Simulation summary

formula  system  functional  remark  result
reaction Al(hfac)(CH3)* → Al(CH3)* + hfac* on Al/Cu-terminated θ-CuAl2(101)  hfac: hexafluoroacetylacetonate  harmonic transition-state theory on rev-vdW-DF2  this method missed its lab check on barriers; the saddle has no imaginary mode on a rigid slab  log10 of the forward rate constant in s⁻¹ at 200 °C -0.7; log10 of the forward rate constant in s⁻¹ at 300 °C 1.8; log10 of the forward rate constant in s⁻¹ at 400 °C 3.6
the reaction Ru(Me-amd)2(CO)2* → Ru(Me-amd)(CO)2* + Me-amd* on Ru(0001) precovered with 10.1 H per nm²  1.59 nm² cell, Me-amd: N,N'-dimethylacetamidinate  harmonic transition-state theory on rev-vdW-DF2  this method missed its lab check on clean surfaces' barriers; the search may have missed a lower arrangement of the layer; may be too fast, as any rise to the separated fragments isn't counted  log10 of the forward rate constant in s⁻¹ at 200 °C 10.0
the reaction SiClI* → SiCl* + I* on Co/Si-terminated CoSi2(110)  -  harmonic transition-state theory on RPBE//rev-vdW-DF2  -  log10 of the forward rate constant in s⁻¹ at 200 °C 10.4; log10 of the forward rate constant in s⁻¹ at 300 °C 10.8; log10 of the forward rate constant in s⁻¹ at 400 °C 11.0; log10 of the reverse rate constant in s⁻¹ at 300 °C, per site at unit coverages 5.1
the reaction MoOCl4* + SiI3* → MoOCl3* + SiClI3* on Si-terminated hexagonal MoSi2(10-11)  -  harmonic transition-state theory on r2SCAN+rVV10//rev-vdW-DF2  the same calculation in rev-vdW-DF2 missed its lab check on barriers; the surface itself rearranges; an adsorbate has partly split; the path may rise further; only an estimate, as no saddle converged; further bonds break past the saddle  log₁₀(k_1/s⁻¹), forward step, per site with θ = 1 for each adsorbed reactant, T = 200 °C -10.2; log₁₀(k_1/s⁻¹), forward step, per site with θ = 1 for each adsorbed reactant, T = 300 °C -6.2; log₁₀(k_1/s⁻¹), forward step, per site with θ = 1 for each adsorbed reactant, T = 400 °C -3.4
elementary step CH3CH2I* → C2H5* + I* on I-covered Mo(110) with 5.3 preadsorbed I atoms per nm²  lateral cell area: 1.12 nm²  harmonic transition-state theory on RPBE//rev-vdW-DF2  the reactant is unbound in this method, so this means little  log10 of the forward rate constant in s⁻¹ at 200 °C 3.0; log10 of the forward rate constant in s⁻¹ at 300 °C 4.7; log10 of the forward rate constant in s⁻¹ at 400 °C 5.9
Al(CH3)2Cl* dissociation to Al(CH3)2* and Cl* on the Al/Rh-terminated RhAl(110) surface at a preadsorbed CH3 coverage of 7.9 nm⁻²  lateral cell area: 1.01 nm²  harmonic transition-state theory on RPBE//rev-vdW-DF2  the saddle has no imaginary mode on a rigid slab; the layer rearranges into a higher form than its reference, and a lower one may exist; may be too fast, as any rise to the separated fragments isn't counted; the reactant is unbound in this method, so this means little  log10 of the forward rate constant in s⁻¹ at 200 °C -27.9; log10 of the forward rate constant in s⁻¹ at 300 °C -21.2; log10 of the forward rate constant in s⁻¹ at 400 °C -16.5
Al(CH3)F* → AlF* + CH3* on Rh(100)  -  harmonic transition-state theory on optB88-vdW//rev-vdW-DF2  the same calculation in rev-vdW-DF2 missed its lab check on barriers; no saddle was found on the path  log10 of the forward rate constant in s⁻¹ at 200 °C 12.9; log10 of the forward rate constant in s⁻¹ at 300 °C 13.0; log10 of the forward rate constant in s⁻¹ at 400 °C 13.0; log10 of the reverse rate constant in s⁻¹ at 300 °C, per site at unit coverages 7.8
the reaction RhCl(CO)2* → Rh(CO)2* + Cl* on Si-terminated MnP-type RhSi(011) (axes b < a < c) precovered with 7.6 Cl per nm²  1.58 nm² cell  harmonic transition-state theory on RPBE//rev-vdW-DF2  the layer rearranges into a higher form than its reference, and a lower one may exist; an adsorbed state may be short-lived; may be too fast, as any rise to the separated fragments isn't counted; the reactant is unbound in this method, so this means little  log10 of the forward rate constant in s⁻¹ at 200 °C 13.0; log10 of the forward rate constant in s⁻¹ at 300 °C 13.1; log10 of the forward rate constant in s⁻¹ at 400 °C 13.1
the reaction Hf(CpH)Cl2* → HfCl2* + CpH* on Hf/N-terminated HfN(100)  -  harmonic transition-state theory on optB88-vdW//rev-vdW-DF2  the same calculation in rev-vdW-DF2 missed its lab check on barriers; only an estimate, as no saddle converged  log10 of the forward rate constant in s⁻¹ at 200 °C 3.6; log10 of the forward rate constant in s⁻¹ at 300 °C 5.2; log10 of the forward rate constant in s⁻¹ at 400 °C 6.3; log10 of the reverse rate constant in s⁻¹ at 300 °C, per site at unit coverages 8.5
reaction Ni(CH2CHCH2)(Cp)* → Ni(Cp)* + CH2CHCH2* on Al-terminated NiAl(100)  -  harmonic transition-state theory on optB88-vdW//rev-vdW-DF2  the same calculation in rev-vdW-DF2 missed its lab check on barriers; the saddle has no imaginary mode on a rigid slab; the barrier may be too low, as DFT didn't follow the whole path  log10 of the forward rate constant in s⁻¹ at 200 °C 11.5; log10 of the forward rate constant in s⁻¹ at 300 °C 11.7; log10 of the forward rate constant in s⁻¹ at 400 °C 11.8; log10 of the reverse rate constant in s⁻¹ at 300 °C, per site at unit coverages 0.7; log10 of the reactive uptake coefficient per gas-surface collision at T = 300 °C 0.0
reaction Cu(P(CH3)3)(Cp)* → Cu(Cp)* + P(CH3)3* on Cu(111)  -  harmonic transition-state theory on rev-vdW-DF2  this method missed its lab check on barriers  log10 of the forward rate constant in s⁻¹ at 200 °C 7.3; log10 of the forward rate constant in s⁻¹ at 300 °C 8.1; log10 of the forward rate constant in s⁻¹ at 400 °C 8.7; log10 of the reverse rate constant in s⁻¹ at 300 °C, per site at unit coverages 6.3; log10 of the reactive uptake coefficient per gas-surface collision at T = 300 °C 0.0
splitting of adsorbed TaI5 into adsorbed TaI4 and one iodine adatom on Si-terminated TaSi2(10-12) with silicon predeposited at an areal density of 11.8 atoms/nm²  lateral cell area: 1.53 nm²  harmonic transition-state theory on optB88-vdW//rev-vdW-DF2  the same calculation in rev-vdW-DF2 missed its lab check on clean surfaces' barriers; an adsorbed state may be short-lived; the saddle has no imaginary mode on a rigid slab; may be too fast, as any rise to the separated fragments isn't counted  log10 of the forward rate constant in s⁻¹ at 200 °C 12.0; log10 of the forward rate constant in s⁻¹ at 300 °C 12.1; log10 of the forward rate constant in s⁻¹ at 400 °C 12.1
SiHI2* → SiI2* + H* on F-precovered, Si-terminated Mo3Si(110) (14.8 F/nm²)  lateral cell area: 1.35 nm²  harmonic transition-state theory on r2SCAN+rVV10//rev-vdW-DF2  the same calculation in rev-vdW-DF2 missed its lab check on clean surfaces' barriers; the surface itself rearranges; the layer rearranges into a higher form than its reference, and a lower one may exist; the layer has a lower arrangement that the search missed; may include a further rebuilding of the surface  log10 of the forward rate constant in s⁻¹ at 200 °C 8.9; log10 of the forward rate constant in s⁻¹ at 300 °C 9.6; log10 of the forward rate constant in s⁻¹ at 400 °C 10.1
reaction cyclo[CH2CH2CHCHCH]* → CpH* + H* on Si-terminated ZrSi2(021) (axes c < a < b)  -  harmonic transition-state theory on RPBE//rev-vdW-DF2  -  log10 of the forward rate constant in s⁻¹ at 200 °C 2.0; log10 of the forward rate constant in s⁻¹ at 300 °C 4.0; log10 of the forward rate constant in s⁻¹ at 400 °C 5.3; log10 of the reverse rate constant in s⁻¹ at 300 °C, per site at unit coverages 4.0
the reaction IrCp(CO)2* → Ir(CO)2* + (Cp)* on Ir(211) precovered with 7.7 NH per nm²  1.82 nm² cell  harmonic transition-state theory on RPBE//rev-vdW-DF2  the barrier may be too high, as the path starts above the reactants' lowest state; may be too fast, as any rise to the separated fragments isn't counted  log10 of the forward rate constant in s⁻¹ at 200 °C 6.8; log10 of the forward rate constant in s⁻¹ at 300 °C 8.0; log10 of the forward rate constant in s⁻¹ at 400 °C 8.9; log10 of the unblocked reaction probability per gas-surface encounter at 300 °C (no blocking by the layer) -10.0
Al(CH3)2F* → Al(CH3)F* + CH3* on Al-terminated Ni2Al3(10-11)  -  harmonic transition-state theory on optB88-vdW//rev-vdW-DF2  the same calculation in rev-vdW-DF2 missed its lab check on barriers  log10 of the forward rate constant in s⁻¹ at 200 °C 8.8; log10 of the forward rate constant in s⁻¹ at 300 °C 9.4; log10 of the forward rate constant in s⁻¹ at 400 °C 9.8; log10 of the reverse rate constant in s⁻¹ at 300 °C, per site at unit coverages 8.0; log10 of the reactive uptake coefficient per gas-surface collision at T = 300 °C 0.0
the reaction Al(CH3CH(CH2)CH3)3* → Al(CH3CH(CH2)CH3)2* + CH3CH(CH2)CH3* on Al-terminated RuAl(100)  -  harmonic transition-state theory on rev-vdW-DF2  this method missed its lab check on barriers  log10 of the forward rate constant in s⁻¹ at 200 °C 5.9; log10 of the forward rate constant in s⁻¹ at 300 °C 7.3; log10 of the forward rate constant in s⁻¹ at 400 °C 8.2
reaction Pt(CH3C(O)CHC(CH2)O)(acac)* → Pt(acac)* + CH3C(O)CHC(CH2)O* on Si-terminated PtSi(011) (axes b < a < c)  acac: acetylacetonate  harmonic transition-state theory on RPBE//rev-vdW-DF2  -  log10 of the forward rate constant in s⁻¹ at 200 °C 10.1; log10 of the forward rate constant in s⁻¹ at 300 °C 10.7; log10 of the forward rate constant in s⁻¹ at 400 °C 11.0; log10 of the reverse rate constant in s⁻¹ at 300 °C, per site at unit coverages 6.8
Si3H8* dissociation to SiH3SiHSiH3* and H* on the Co/Si-terminated CoSi(100) surface at a preadsorbed PF3 coverage of 4.3 nm⁻²  lateral cell area: 1.17 nm²  harmonic transition-state theory on r2SCAN+rVV10//rev-vdW-DF2  the same calculation in rev-vdW-DF2 missed its lab check on clean surfaces' barriers; the slab's lower magnetic state isn't used; further bonds break past the saddle  log10 of the forward rate constant in s⁻¹ at 200 °C -1.0; log10 of the forward rate constant in s⁻¹ at 300 °C 1.2; log10 of the forward rate constant in s⁻¹ at 400 °C 2.8; log10 of the unblocked reaction probability per gas-surface encounter at 300 °C (no blocking by the layer) -4.9
the reaction SiICH3* → SiCH3* + I* on Si-terminated C49-TiSi2(021) (axes a < c < b)  -  harmonic transition-state theory on optB88-vdW//rev-vdW-DF2  the same calculation in rev-vdW-DF2 missed its lab check on barriers; only an estimate, as no saddle converged  log10 of the forward rate constant in s⁻¹ at 200 °C 10.8; log10 of the forward rate constant in s⁻¹ at 300 °C 11.1; log10 of the forward rate constant in s⁻¹ at 400 °C 11.4; log10 of the reverse rate constant in s⁻¹ at 300 °C, per site at unit coverages 5.1
reaction H2* + Cl* → HCl* + H* on Al-terminated Al3Ti(110) precovered with 11.4 Cl per nm²  lateral cell area: 1.4 nm²  harmonic transition-state theory on optB88-vdW//rev-vdW-DF2  the same calculation in rev-vdW-DF2 missed its lab check on clean surfaces' barriers; the surface itself rearranges; an adsorbed state may be short-lived; the layer rearranges into a lower form than its reference; the layer has a lower arrangement that the search missed; the barrier may be far too high, as the path may not begin at the reactant's lowest pose; the layer rearranges into a higher form than its reference, and a lower one may exist; may include a further rebuilding of the surface; a lower path, on which other bonds change too, may exist; a lower path may have been missed  log₁₀(k_1/s⁻¹), forward step, per site with θ = 1 for each adsorbed reactant, T = 200 °C -21.0; log₁₀(k_1/s⁻¹), forward step, per site with θ = 1 for each adsorbed reactant, T = 300 °C -15.7; log₁₀(k_1/s⁻¹), forward step, per site with θ = 1 for each adsorbed reactant, T = 400 °C -12.1
elementary step CH3NCHC(CH2)O* → CH3NCH* + CH2CO* over (Ni,Si)-terminated NiSi(010) indexed with b < a < c  -  harmonic transition-state theory on r2SCAN+rVV10//rev-vdW-DF2  the same calculation in rev-vdW-DF2 missed its lab check on barriers  log10 of the forward rate constant in s⁻¹ at 200 °C -1.2; log10 of the forward rate constant in s⁻¹ at 300 °C 1.3; log10 of the forward rate constant in s⁻¹ at 400 °C 3.1; log10 of the reverse rate constant in s⁻¹ at 300 °C, per site at unit coverages -0.2
splitting of adsorbed Nb(CH3)3Cl2 into adsorbed Nb(CH3)3Cl and one chlorine adatom on Si-terminated NbSi2(10-12) with silicon predeposited at an areal density of 13.7 atoms/nm²  lateral cell area: 1.53 nm²  harmonic transition-state theory on r2SCAN+rVV10//rev-vdW-DF2  the same calculation in rev-vdW-DF2 missed its lab check on clean surfaces' barriers; an adsorbed state may be short-lived; a ligand has nearly left the adsorbed molecule; the layer has a lower arrangement that the search missed; the barrier may be too high, as the path starts above the reactants' lowest state; may be too fast, as any rise to the separated fragments isn't counted  log10 of the forward rate constant in s⁻¹ at 200 °C 2.5; log10 of the forward rate constant in s⁻¹ at 300 °C 4.1; log10 of the forward rate constant in s⁻¹ at 400 °C 5.2